Within LDA, a two-dimensional (2D) nanosheet of rhombohedral GeBi2Te4 (#160) (1 ML) (remark: doubtful) is found to have an electron affinity (EA) of 5.02 eV. orthorhombic In5N4As(100) (#44) (7.3 Å thick film) was studied in r²SCAN, where its electron affinity (EA) equals 4.55 eV. cubic CsCdBr3 was studied in PET-OMat-S (machine-learned potential), where its bulk modulus K equals 25 GPa. orthorhombic Fe3Co (#71) was studied in PET-OMat-S (machine-learned potential) (remark: without LO-TO splitting), where its highest optical phonon frequency at Γ equals 301 cm^-1. The (010) surface of Al4PAsSb2 (Cm) (6.2 Å film) was studied in HSE (remark: doubtful: the step to a band edge, which was taken from another method's bands, may not hold here), where its ionisation energy equals 5.54 eV. Ga3AlN4 (P-43m) was studied in GGA-PBE, where its length of lattice vector a equals 4.514 Å. α-cristobalite GeO2 (#92) was studied in revPBE, where its electron band mass equals 0.48 m_e. A two-dimensional (2D) nanosheet of monoclinic Sn2SSe3 (#6) (1 ML) was studied in PBE0@PBE, where its calculated band gap E_g equals 2.13 eV.